Simulation summary

crystal  symmetry  method  result
OsTlO3  R-3  r²SCAN+rVV10 shifted to the HSE06 gap  refractive index perpendicular to the c axis at 589 nm 4.11; refractive index nc at 589 nm 2.89
Hg2SeBrCl  C2/m  r²SCAN+rVV10 shifted to the HSE06 gap  index of refraction at 589 nm for light polarized 30° from the c-axis 2.31; refractive index at 589 nm in a direction 51° from the a axis 2.52; refractive index for 589 nm light polarised parallel to the b-axis 2.74